DFT results

a-SiO2 (4.1 OH/nm²), etch step (*O)2SiF2 + H2(g) → (*O)SiHF2 + *OH (H2 breaking the Si-O back bond; once the site has reacted with 1 HF), at the Si that starts bonded to F at 1.57, F at 1.58, O at 1.60 and O at 1.61 Å, whose 1.61 Å bond breaks, 1.45 nm² cell by HSE06-D3(BJ)//r2SCAN+rVV10 (remark: not checked against measurements; one patch of a glass that a learned potential made; one site of one small amorphous model; the surface is metastable, as it has a lower form) => energy of adsorption before reaction (negative = favourable) -0.05 eV, energy of reaction (infinitely separated reactants to product) 0.69 eV, energy of reaction from isolated reactants to product at the most favorable site sampled 0.59 eV
indium zinc oxide (amorphous, 1 In per 2 Zn), Zn atom (bonded to 5 O at 1.98 to 2.20 Å), defect-free, quenched sample 2 by HSE06 on r2SCAN geometries (remark: such values missed their lab check; a learned potential made the glass; the sign means little, as η is near 1) => C_Q(⁶⁷Zn) 13.7 MHz
the gas-phase abstraction Rh(Me-amd)(CO)2 + H → Rh(CH3NC(CH3)NCH2)(CO)2 + H2, Me-amd: N,N'-dimethylacetamidinate by ωB97M-V//ωB97X-D3(BJ) (remark: this method missed its lab check on activation energies) => 298 K activation enthalpy for the doublet channel measured from the separated-reactant asymptote 12.0 kJ mol⁻¹
amorphous InGaZnO4 of low density (5.53 g/cm³), In atom (bonded to 6 O at 2.10 to 2.35 Å), defect-free, quenched sample 1 by LAK on r2SCAN geometries (remark: such values missed their lab check, which had only other elements; a learned potential made the glass) => ¹¹⁵In quadrupolar coupling constant C_Q 230 MHz
Rh substituted at the Pd position in non-crystalline Pd80Si20, mean over sites by PBEsol on r2SCAN geometries (remark: not checked against measurements; a learned potential made the glass) => site-substitution energy against elemental bulk Rh and Pd 0.39 eV
surface reaction SiF2_ads → SiF_ads + F_ads on Mo(110) with 10.7 × 10¹⁴ cm⁻² of preadsorbed O, 1.12 nm² cell by harmonic transition-state theory on optB88-vdW//rev-vdW-DF2 (remark: the same calculation in rev-vdW-DF2 missed its lab check on clean surfaces' barriers; the layer has a lower arrangement that the search missed; the layer rearranges into a higher form than its reference, and a lower one may exist) => 300 °C reverse rate constant per site at unit coverages, log10(k/s⁻¹) 3.5
Cu(111) (clean surface), ordered monolayer of the sulfonic acid C6H6O3S (R-SO3H → RSO3* + ½ H2, R = phenyl), 5.21 molecules per nm², 2 per cell by rev-vdW-DF2 (remark: not checked against measurements) => energy change per molecule on reaction of the gas with the uncoated surface (negative if energy is released) -0.73 eV, monolayer formation energy per unit area from the uncoated surface and the gas (negative if favourable) -3.8 eV/nm², substrate workfunction (WF) before SAM deposition 5.07 eV
gas-phase dissociative electron attachment e⁻ + GaHMe → GaH + CH3⁻ by r2SCAN-D4//ωB97X-D3(BJ) (remark: not checked against measurements) => minimum energy thermochemically required for the reaction at 0 K 1.64 eV
bare Ru(0001), reaction Hf(NMe2)4 → C8H23HfN4* + H* (by C-H scission; Hf(NMe2)4 = tetrakis(dimethylamido)hafnium) at a full inhibitor layer of 3-hexyne (bound by hexyne → C6H9* + ½ H2; 3.2 per nm²), less one molecule per cell,, 1.57 nm² cell, gas at 10 Pa by transition-state theory on rev-vdW-DF2//r2SCAN+rVV10 (remark: not checked against measurements; assumes that the H is carried off; with estimated vibrations) => log₁₀ of the net reaction rate per surface site (s⁻¹) at 150 °C, side reactions ignored -10.7, log₁₀ of the net reaction rate per surface site (s⁻¹) at 250 °C, side reactions ignored -10.0, log₁₀ of the net reaction rate per surface site (s⁻¹) at 350 °C, side reactions ignored -9.4
gaseous InH2(OSiMe3), name: dihydrido(trimethylsiloxo)indium by binary-encounter-Bethe (BEB) theory on Hartree-Fock orbitals with an ωB97M-V threshold (remark: not checked against measurements) => electron-impact total ionization cross section (TICS) at 10 eV 0.0925 Å², electron-impact total ionization cross section (TICS) at 12 eV 0.689 Å², electron-impact total ionization cross section (TICS) at 15 eV 2.25 Å², electron-impact total ionization cross section (TICS) at 20 eV 6.46 Å², electron-impact total ionization cross section (TICS) at 30 eV 12.2 Å², electron-impact total ionization cross section (TICS) at 50 eV 17.0 Å²
fcc Cu(111) / 1 atomic plane of rock-salt TiN(001) / fcc Cu(111) junction, listed from the bottom up, matched at 5:3:5 surface cells, strained by up to 2.3%, each crystal's close-packed rows turned from the last one's by 14° then 14°, the two leads aligned by LAK + Landauer transport (remark: the same calculation in r2SCAN missed its lab check on sharp joins of pure metals; an idealized interface) => area-normalized resistance 0.889 fΩ m², electron reflection coefficient R (mean) 49.9 %, Landauer conductance per unit area 0.5605 ×10¹⁵ S/m²
free-standing θ-Al2O3(001) slab (C2/m) with 6 cation layers, indexed on a 11.8 × 2.9 × 5.6 Å cell, 2×1 cell, with 3 H2O taken up on each face per 34 Å² cell by r2SCAN+rVV10 (remark: not checked against measurements; some molecules are loosely bound and turn easily; sensitive to the arrangement of H) => average bond length in cation layer 1 from the surface with the higher vacuum level 1.843 angstrom, average bond length in cation layer 2 from the surface with the higher vacuum level 1.851 angstrom, average bond length in cation layer 3 from the surface with the higher vacuum level 1.850 angstrom, average bond length in cation layer 4 from the surface with the higher vacuum level 1.850 angstrom, average bond length in cation layer 5 from the surface with the higher vacuum level 1.850 angstrom, average bond length in cation layer 6 from the surface with the higher vacuum level 1.843 angstrom
Cl-covered Si(001)-2×1, with one Ge atom just under the site, reaction SiCl2(g) + Cl* → SiCl3* (insertion in a surface bond) at a surface Si atom, 2.36 nm² cell by r2SCAN+rVV10 => Si-Si bond length of the newly formed bond in the product 2.36 angstrom, Si-Cl bond length of the newly formed bond in the product 2.05 angstrom
gaseous Fe(CO)3(OH2), name: aquatricarbonyliron by ωB97M-V without VV10//ωB97X-D3(BJ) => permanent dipole moment (PDM) 6.21 D
gas-phase WO3 fragmenting into WO2 and atomic oxygen by r2SCAN-D4//ωB97X-D3(BJ) (remark: not checked against measurements) => dissociation energy at 0 K 6.37 eV
adsorbate-free Ir (111) facet, C atom (in C9H15Pt; bonded to 3 H and Pt; C-Pt 2.04 Å; one of 2 alike) of the adsorbed product of the step Pt(MeCp)Me3 → C9H15Pt* + H* (Pt(MeCp)Me3 dissociates at a C-H bond of the ring's methyl), coverage 0.98 per nm² by r2SCAN ΔSCF on r2SCAN+rVV10 geometries (remark: its lab check passed, but had no case like this; the product may have lower forms; a charge-transfer final state, so the main line may lie higher) => binding energy E_b of the carbon 1s level with respect to the Fermi energy after calibration to one experimental line 284.21 eV